Calculated properties

bixbyite In$_{2}$O$_{3}$ (Ia$\bar{3}$), defect pair of nitrogen substituting for oxygen and molybdenum substituting for indium, charge +1, spin 1/2, on the In site with 6 O at a mean 2.19 Å, about C1 symmetry, nucleus: In with 6 O at 2.12 to 2.27 Å, 3.4 Å from the atom with the most spin by PBEsol on HSE06 geometries (remark: not a gapped ground state in this method) → quadrupolar coupling constant C$_{Q}$ of ¹¹⁵In 105 MHz, site spin magnetisation (Voronoi-cell integration) 0.012 electrons